LiLa2TaO6 (P21/c), (010) surface, 11.5 Å film | PBEsol | calculated band gap Eg: 3.49 eV
half-Heusler SnAuSc (F-43m, no. 216) | LDA | calculated band gap Eg: 0.17 eV
MgZn2S2Se (P3m1), (11-20) surface, 4.0 Å film | PW91 | calculated band gap Eg: 3.13 eV
GaInO3 (R-3), (0001) surface, 18.8 Å film | PBE0@PBE | calculated band gap Eg: 4.00 eV [experiment: bulk GaInO3 (β-Ga2O3 type, C2/m): band gap 3.3 eV (approximate)]
cubic cadmium(II) selenide (F-43m, no. 216) | HSE06@PBE | calculated band gap Eg: 1.37 eV [experiment: band gap 1.7 eV (zincblende, 300 K)]
wurtzite germanium carbide | LDA | calculated band gap Eg: 2.32 eV
2H-copper(I) gallium oxide, (10-10) facet, 12.7 Å thick film | B3LYP+D4 | calculated band gap Eg: 2.60 eV [experiment: bulk CuGaO2 (delafossite): optical gap 3.6 eV (direct absorption edge)]
BiSbSeTe2 (P2_1/m, no. 11) | r²SCAN+rVV10 | calculated band gap Eg: 0.33 eV